First-principles data

1. Σ3(112) grain boundary in Mo with S at interstitial site 1 and C at interstitial site 2, in a 3-fold supercell: PET-MAD (a learned potential) segregation energy normalized by the number of defects -0.358 eV, γ_GB 0.271 J/m^2, excess volume ΔV/A 0.561 Å
2. a Σ9(221) grain boundary in Ir with S in hole 1 and S in hole 2: PET-MAD (a learned potential) segregation energy normalized by the number of defects -1.90 eV, excess volume ΔV/A 1.60 Å
3. sample 3 of the Si/amorphous Ti₀.₅₀Si₀.₅₀ junction with Si replaced by S at site 3 of the film (neighbour shell of 5 Ti and 2 Si): r²SCAN (VASP, relaxed) segregation energy with respect to a bulk site -2.92 eV, electron barrier height shift 0.0164 eV, ΔV on dopant incorporation 4.45 Å^3
4. Ru (31-40) GB + O interstitial (site #1): PET-MAD (a learned potential) segregation energy normalized by the number of defects -1.55 eV, γ_GB 0.957 J/m^2, excess volume ΔV/A 0.354 Å